{"formula": "Fr2SiP2", "sg": "Ibam", "xc": "r²SCAN", "r2SCAN gap without the coupling [eV]": 1.44}
{"formula": "C18H8N2", "sg": "P21/c", "xc": "r²SCAN", "r2SCAN gap without the coupling [eV]": 2.10}
{"formula": "Be2Ge2AsP3", "sg": "C2", "xc": "r²SCAN", "r2SCAN gap without the coupling [eV]": 1.04}
{"formula": "PbPdTeO6", "sg": "P-31c", "xc": "r²SCAN", "r2SCAN gap without the coupling [eV]": 1.54}
{"formula": "TiAs2O7", "sg": "C2/c", "xc": "r²SCAN", "r2SCAN gap without the coupling [eV]": 3.28}
{"formula": "Rb6AuBr3Cl2", "sg": "C2/m", "xc": "r²SCAN", "r2SCAN gap without the coupling [eV]": 3.86}
{"formula": "CsAlF4", "sg": "I4/mcm", "xc": "r²SCAN", "r2SCAN gap without the coupling [eV]": 8.10}
{"formula": "AlHCl4", "sg": "C2/c", "xc": "r²SCAN", "r2SCAN gap without the coupling [eV]": 5.98}
{"formula": "Rb3Sr2BiO6", "sg": "C2/m", "xc": "r²SCAN", "r2SCAN gap without the coupling [eV]": 2.03}
{"formula": "K2Mg3H8", "sg": "C2/m", "xc": "r²SCAN", "r2SCAN gap without the coupling [eV]": 3.85}
{"formula": "KAgCdSe2", "sg": "Cmme", "xc": "r²SCAN", "r2SCAN gap without the coupling [eV]": 1.78}
{"formula": "C17H17N3O2S", "sg": "P21", "xc": "r²SCAN", "r2SCAN gap without the coupling [eV]": 3.73}
{"formula": "Mg2PH", "sg": "R-3m", "xc": "r²SCAN", "r2SCAN gap without the coupling [eV]": 2.30}
{"formula": "CoC34O4", "sg": "R-3m", "xc": "r²SCAN", "r2SCAN gap without the coupling [eV]": 1.28}
{"formula": "AgMoBrCl6", "sg": "P1", "xc": "r²SCAN", "r2SCAN gap without the coupling [eV]": 0.45}
{"formula": "NaAg2InCl6", "sg": "R3", "xc": "r²SCAN", "r2SCAN gap without the coupling [eV]": 2.51}
{"formula": "Sc(NH3)2Br3", "sg": "P-1", "xc": "r²SCAN", "r2SCAN gap without the coupling [eV]": 3.60}
{"formula": "Ag3(NO3)2(N3)", "sg": "Cmc21", "xc": "r²SCAN", "r2SCAN gap without the coupling [eV]": 2.45}
{"formula": "SrV2TeO8", "sg": "C2/m", "xc": "r²SCAN", "r2SCAN gap without the coupling [eV]": 1.82}
{"formula": "ZnGa2Se2S2", "sg": "P1", "xc": "r²SCAN", "r2SCAN gap without the coupling [eV]": 2.36}
{"formula": "C24H46Cl2P2Pd", "sg": "P-1", "xc": "r²SCAN", "r2SCAN gap without the coupling [eV]": 2.87}
{"formula": "C11H12N2O2", "sg": "P-1", "xc": "r²SCAN", "r2SCAN gap without the coupling [eV]": 3.13}
{"formula": "K2ZnBr4", "sg": "P21", "xc": "r²SCAN", "r2SCAN gap without the coupling [eV]": 4.42}
{"formula": "AuScTe2", "sg": "P21/c", "xc": "r²SCAN", "r2SCAN gap without the coupling [eV]": 0.71}
{"formula": "TlHg3Sb2Br3", "sg": "Pbcm", "xc": "r²SCAN", "r2SCAN gap without the coupling [eV]": 1.15}
{"formula": "SrAl2SiS6", "sg": "C2/c", "xc": "r²SCAN", "r2SCAN gap without the coupling [eV]": 3.32}
{"formula": "RbLaSiS4", "sg": "Pnma", "xc": "r²SCAN", "r2SCAN gap without the coupling [eV]": 3.15}
{"formula": "SbOF", "sg": "P21/c", "xc": "r²SCAN", "r2SCAN gap without the coupling [eV]": 3.76}
{"formula": "K2Li2ZrSe4", "sg": "C2/m", "xc": "r²SCAN", "r2SCAN gap without the coupling [eV]": 1.22}
{"formula": "AlAsO4", "sg": "I41md", "xc": "r²SCAN", "r2SCAN gap without the coupling [eV]": 1.67}
{"formula": "BaGa2Sb2O7", "sg": "R32", "xc": "r²SCAN", "r2SCAN gap without the coupling [eV]": 3.67}
{"formula": "ordered SnSe0.5S1.5", "sg": "P-1", "xc": "r²SCAN", "r2SCAN gap without the coupling [eV]": 1.13}